DFT results

single Ag adatom on α-cristobalite SiO2(101) with 2.4 OSiMe3 and 2.4 OH per nm², non-reacted adsorption configuration by HSE06+D3(BJ)//r2SCAN+rVV10 (remark: the same calculation in r2SCAN+rVV10 missed its lab check; an atom lies within the surface) -> adsorption energy relative to the isolated gas-phase atom (positive = exothermic) 0.48 eV
protolytic elimination of HCl from TiCl4 + HBr to form TiBrCl3 in the gas phase by transition-state theory with Eckart tunneling on PW6B95-D3(BJ)//ωB97X-D3(BJ) (remark: the same calculation in ωB97M-V missed its lab check on rates) -> common logarithm of the high-pressure limiting rate coefficient in cm³ molecule⁻¹ s⁻¹ at 100 °C -20.1, common logarithm of the high-pressure limiting rate coefficient in cm³ molecule⁻¹ s⁻¹ at 200 °C -18.4, common logarithm of the high-pressure limiting rate coefficient in cm³ molecule⁻¹ s⁻¹ at 300 °C -17.3, common logarithm of the high-pressure limiting rate coefficient in cm³ molecule⁻¹ s⁻¹ at 400 °C -16.5
free-standing HfO2 slab (parent phase: antipolar orthorhombic Pbca, orientation: (010), cation layers: 6), indexing cell 10.0 Å × 5.2 Å × 5.0 Å, HF uptake of 2 per 50 Å² per side by r2SCAN on r2SCAN+rVV10 geometries (remark: not checked against measurements; sensitive to the arrangement of H) -> abs. face-to-face vacuum-level offset 0.01 eV
a-In–Ga–Zn–O with cation ratio In:Ga:Zn = 2:1:2, In atom (bonded to 6 O; 4.00 Å from the defect) at an O vacancy holding one H (charge +1; as H on metal; the missing O was bonded to 3 In and 1 Zn; nearest metals In at 1.8 Å, Zn at 2.0 Å, In at 2.2 Å, Ga at 3.5 Å and Zn at 3.7 Å) by LAK on r2SCAN geometries (remark: such values missed their lab check, which had only other elements; a learned potential made the glass; includes a lasting rearrangement of the glass) -> nuclear quadrupole interaction constant C_Q(¹¹⁵In) -217 MHz
SiO2-on-silicon system with (001) substrate orientation, O atom (bonded to 2 Si at 1.60 to 1.63 Å with an angle of 158°; 3.5 Å from the defect's centre; 1.0 Å into the Si from the interface) at a Si dangling bond (backed by three Si, a model of the Pb1 centre) with added O (charge 0; spin moment 1 μB; 0.6 Å into the Si from the interface) in a stack by HSE06 ΔSCF (remark: atoms' shifts narrowly missed their lab check; one small model of the interface; the mean of any spin-split line; the defect has rebonded away from its first site) -> O 1s core-level shift relative to the same atom in the defect-free structure -0.03 eV
monoclinic zirconium(IV) oxide (P21/c), F-Sr pair (F_O–Sr_Zr), charge -1, on the O site with 3 Zr at 2.05 to 2.16 Å, atom: O with 2 Zr at 1.95 to 2.05 Å and 1 Sr at 2.28 Å, 2.3 Å from the defect by r2SCAN ΔSCF (remark: such values missed their lab check) -> O 1s BE shift referenced to the same crystallographic site in the pristine host -0.58 eV, O 1s BE shift referenced to the mean over O sites in the pristine host -0.81 eV, O 1s initial-state CLS vs. the equivalent site in defect-free bulk -0.65 eV, screening contribution to the O 1s binding-energy shift with respect to the corresponding site in the pristine crystal 0.07 eV
pristine 4H-SiC(11-20) slab after HF adsorption at 3.7 per nm², A = 1.07 nm² per surface cell by r2SCAN+rVV10 (remark: this method missed its lab check on level shifts) -> valence band edge of the top half of the slab, referenced to the vacuum level -6.21 eV, lowest unoccupied eigenvalue of the upper half of the slab, aligned to the vacuum level -4.14 eV
the reaction SiH3Cl* → SiH3* + Cl* on Ni-terminated δ-Ni2Si(100) (axes b < a < c) precovered with 5.7 Cl per nm², 1.05 nm² cell by rev-vdW-DF2 (remark: this method missed its lab check on clean surfaces' barriers; the layer rearranges into a higher form than its reference, and a lower one may exist; the barrier may be too high, as the path starts above the reactants' lowest state) -> forward activation barrier from the adsorbed reactant 0.35 eV